crystal; case; functional; remark; shortest edge of the pseudocubic cell [Å]; middle edge of the pseudocubic cell [Å]; longest edge of the pseudocubic cell [Å]
tetragonal polymorph of HfO2 (P42/nmc) with tin replacing 6.25% of the host cations; clamped to the polar phase's (111) plane at +2% biaxial strain, in its own lowest orientation, one quasi-random Hf30Sn2O64 cell; DFT (r2SCAN); "not checked against measurements; the tetragonal cell is distorted, and is tetragonal only on average"; 5.089; 5.096; 5.235
vacancy-compensated Cd-doped ZrO2 (monoclinic, P21/c) with 6.25% Cd on cation sites and 3.12% vacancies on O sites; stress-free, one quasi-random Zr30Cd2O62 cell; hybrid DFT (HSE06); not checked against measurements; 5.166; 5.187; 5.337
monoclinic Hf0.5Zr0.5O2, space group P21/c, with Al on 12.5% and W on 6.25% of cation sites; stress-free, one quasi-random Hf13Zr13Al4W2O64 cell; hybrid DFT (HSE06); not checked against measurements; 5.086; 5.095; 5.321
tetragonal polymorph of ZrO2 (P42/nmc) with titanium replacing 9.38% of the host cations; stress-free, one quasi-random Zr29Ti3O64 cell; r2SCAN+rVV10; not checked against measurements; 5.060; 5.070; 5.218
La+W co-substituted Hf0.5Zr0.5O2 with the tetragonal P42/nmc structure (cation-site fractions: 12.5% La, 6.25% W); stress-free, one quasi-random Hf13Zr13La4W2O64 cell; DFT (r2SCAN); "not checked against measurements; the tetragonal cell is distorted, and is tetragonal only on average"; 5.105; 5.220; 5.391
antipolar orthorhombic ZrO2 (Pbca) with 6.25 cat.% La, 6.25 cat.% Gd and charge-compensating oxygen vacancies (3.12% of O sites); stress-free, one quasi-random Zr28La2Gd2O62 cell; r2SCAN+rVV10; not checked against measurements; 5.142; 5.156; 5.269
monoclinic P21/c Hf0.5Zr0.5O2 doped with 12.5% Ce on the cation sites; clamped to the polar phase's (111) plane at +2% biaxial strain, in its own lowest orientation, one quasi-random Hf14Zr14Ce4O64 cell; r2SCAN+rVV10; not checked against measurements; 5.021; 5.156; 5.363
P21/c-phase ZrO2 with 3.12% of the cation sites taken by La and 1.56% of the anion sites taken by F; stress-free, one quasi-random Zr31LaO63F cell; hybrid DFT (HSE06); not checked against measurements; 5.179; 5.211; 5.346
6.25 cat.% Gd + 6.25 cat.% Ga co-doped tetragonal Hf0.5Zr0.5O2 (P42/nmc) with compensating O vacancies on 3.12% of O sites; stress-free, one quasi-random Hf14Zr14Gd2Ga2O62 cell; DFT (r2SCAN); not checked against measurements; 5.092; 5.133; 5.134
ZrO2:Y (Pca2₁, 6.25% cation-site substitution, 1.56% of O sites vacant for charge balance); clamped to the polar phase's (111) plane at 0% biaxial strain, in its own lowest orientation, one quasi-random Zr30Y2O63 cell; DFT (PBEsol); not checked against measurements; 5.067; 5.105; 5.260
antipolar Pbca-HfO2 with 3.12% of the host cations replaced by barium and 1.56% of the oxygen sites left vacant to compensate; clamped to the polar phase's (111) plane at +2% biaxial strain, in its own lowest orientation, one quasi-random Hf31BaO63 cell; DFT (LDA); not checked against measurements; 5.016; 5.068; 5.243
polar orthorhombic (Pca21) HfO2; clamped to the polar phase's (101) plane at 0% biaxial strain, in its own lowest orientation; r2SCAN+rVV10; not checked against measurements; 5.019; 5.043; 5.231
monoclinic (P21/c) HfO2 with La on 3.12% of the cation sites and Ta on 3.12% of the cation sites; stress-free, one quasi-random Hf30LaTaO64 cell; DFT (LDA); not checked against measurements; 5.065; 5.156; 5.218
Mn-doped, O-deficient tetragonal HfO2 (P42/nmc) with Mn on 3.12% of cation sites and compensating vacancies on 1.56% of O sites; stress-free, one quasi-random Hf31MnO63 cell; r2SCAN+rVV10; not checked against measurements; 5.055; 5.057; 5.166
Sr-doped, O-deficient tetragonal ZrO2 (P42/nmc) with Sr on 3.12% of cation sites and compensating vacancies on 1.56% of O sites; clamped to the polar phase's (111) plane at +3% biaxial strain, in its own lowest orientation, one quasi-random Zr31SrO63 cell; DFT (PBEsol); "not checked against measurements; the tetragonal cell is distorted, and is tetragonal only on average"; 5.148; 5.170; 5.230
monoclinic HfO2, space group P21/c, with Al on 6.25% and Ta on 6.25% of cation sites; clamped to the polar phase's (001) plane at +2% biaxial strain, in its own lowest orientation, one quasi-random Hf28Al2Ta2O64 cell; DFT (r2SCAN); not checked against measurements; 5.086; 5.091; 5.362
antipolar orthorhombic (Pbca) Hf0.5Zr0.5O2 where Ge occupies 3.12% of the cation sites and uncompensated vacancies occupy 3.12% of the O sites; stress-free, one quasi-random Zr16Hf15GeO62 cell; DFT (PBEsol); not checked against measurements; 4.997; 5.070; 5.235
tetragonal (P42/nmc) ZrO2 with Sn on 6.25% of the cation sites; stress-free, one quasi-random Zr30Sn2O64 cell; DFT (r2SCAN); not checked against measurements; 5.094; 5.094; 5.244
monoclinic (P21/c) HfO2 with Sc on 3.12% of the cation sites and H on 1.56% of the anion sites; stress-free, one quasi-random Hf31ScO63H cell; r2SCAN+rVV10; not checked against measurements; 5.093; 5.177; 5.263
nonpolar orthorhombic Pbcn HfO2 co-doped with 6.25% Ta on the cation sublattice and 3.12% N on the anion sublattice; stress-free, one quasi-random Hf30Ta2O62N2 cell; DFT (r2SCAN); not checked against measurements; 4.898; 5.212; 5.739
tetragonal (P42/nmc) ZrO2 with La on 6.25% of the cation sites, compensating vacancies on 1.56% of the O sites and uncompensated vacancies on 1.56% of the O sites; stress-free, one quasi-random Zr30La2O62 cell; DFT (LDA); not checked against measurements; 5.060; 5.070; 5.134
antipolar orthorhombic ZrO2 (Pbca) with 6.25 cat.% Gd, 3.12 cat.% Si and charge-compensating oxygen vacancies (1.56% of O sites); stress-free, one quasi-random Zr29Gd2SiO63 cell; r2SCAN+rVV10; not checked against measurements; 5.060; 5.112; 5.260
tetragonal (P42/nmc) ZrO2 with La on 6.25% of the cation sites and Mo on 3.12% of the cation sites; stress-free, one quasi-random Zr29La2MoO64 cell; DFT (LDA); not checked against measurements; 5.074; 5.074; 5.140
tetragonal (P42/nmc) ZrO2 with La on 3.12% of the cation sites, Y on 3.12% of the cation sites and compensating vacancies on 1.56% of the O sites; stress-free, one quasi-random Zr30LaYO63 cell; r2SCAN+rVV10; not checked against measurements; 5.108; 5.111; 5.206
antipolar o-ZrO2 (Pbca); clamped to the polar phase's (111) plane at +3% biaxial strain, in its own lowest orientation; DFT (r2SCAN); not checked against measurements; 5.122; 5.154; 5.339
antipolar Pbca-Hf0.5Zr0.5O2 with 9.38% of the host cations replaced by cadmium and 4.69% of the oxygen sites left vacant to compensate; stress-free, one quasi-random Zr15Hf14Cd3O61 cell; r2SCAN+rVV10; not checked against measurements; 5.044; 5.114; 5.200
La-doped monoclinic Hf0.5Zr0.5O2 (P21/c) with 6.25% of cation sites doped, charge-compensating O vacancies on 1.56% of O sites and uncompensated O vacancies on a further 3.12%; stress-free, one quasi-random Hf15Zr15La2O61 cell; hybrid DFT (HSE06); not checked against measurements; 5.148; 5.224; 5.316
antipolar orthorhombic (Pbca) ZrO2 with Ti on 6.25% of the cation sites; clamped to the polar phase's (001) plane at 0% biaxial strain, in its own lowest orientation, one quasi-random Zr30Ti2O64 cell; r2SCAN+rVV10; not checked against measurements; 5.011; 5.040; 5.264
Sc-doped monoclinic Hf0.5Zr0.5O2 (P21/c) with 6.25% of cation sites doped, charge-compensating O vacancies on 1.56% of O sites and uncompensated O vacancies on a further 1.56%; stress-free, one quasi-random Hf15Zr15Sc2O62 cell; r2SCAN+rVV10; not checked against measurements; 5.116; 5.193; 5.277
antipolar Pbca-Hf0.5Zr0.5O2 with 18.8% of the host cations replaced by samarium and 4.69% of the oxygen sites left vacant to compensate; stress-free, one quasi-random Hf13Zr13Sm6O61 cell; DFT (PBEsol); "not checked against measurements; the antipolar phase is strongly distorted"; 5.113; 5.153; 5.236
Hf0.5Zr0.5O2:Sc (Pca2₁, 6.25% cation-site substitution, 1.56% of O sites vacant for charge balance); clamped to the polar phase's (001) plane at -1% biaxial strain, in its own lowest orientation, one quasi-random Hf15Zr15Sc2O63 cell; DFT (PBEsol); not checked against measurements; 4.984; 5.100; 5.181
vacancy-compensated Lu-doped Hf0.5Zr0.5O2 (monoclinic, P21/c) with 6.25% Lu on cation sites and 1.56% vacancies on O sites; clamped to the polar phase's (001) plane at 0% biaxial strain, in its own lowest orientation, one quasi-random Hf15Zr15Lu2O63 cell; DFT (PBEsol); not checked against measurements; 5.045; 5.248; 5.290